Calculated properties

* Ag2CoSn in Pm, no spin: r2SCAN+rVV10 density of electronic states g(E) within roughly 0.4 eV on either side of the Fermi level 0.715 states/eV per atom
* Mo3ReS8 in Pmm2, -0.8% biaxial strain in the (010) plane: DFT-LDA density of electronic states g(E) within roughly 0.4 eV on either side of the Fermi level 0.252 states/eV per atom
* Cu4Zn4AsP3 in P-43m, +3% biaxial strain in the (001) plane, other dimensions held: GGA-PBE density of electronic states g(E) within roughly 0.4 eV on either side of the Fermi level 0.104 states/eV per atom, mean in-plane stress (negative in compression) 4.674 GPa
* TiRuO4 in P-421m, -0.5% uniaxial strain along [001]: GGA-PBE density of electronic states g(E) within roughly 0.4 eV on either side of the Fermi level 0.520 states/eV per atom, strain energy 0.162 meV atom⁻¹, σ_uniaxial (tensile > 0) -0.885 GPa
* Al2B4N5Sb in P3m1: PBE+D3(BJ) density of electronic states g(E) within roughly 0.4 eV on either side of the Fermi level 0.210 states/eV per atom
* HfCSi2Te8 in P3m1: DFT-LDA density of electronic states g(E) within roughly 0.4 eV on either side of the Fermi level 0.627 states/eV per atom
* Li4GaBSb2 in R-3m, at 3 GPa: GGA-PBEsol density of electronic states g(E) within roughly 0.4 eV on either side of the Fermi level 0.221 states/eV per atom
* NbHfP in Pnma: LAK density of electronic states g(E) within roughly 0.4 eV on either side of the Fermi level 0.472 states/eV per atom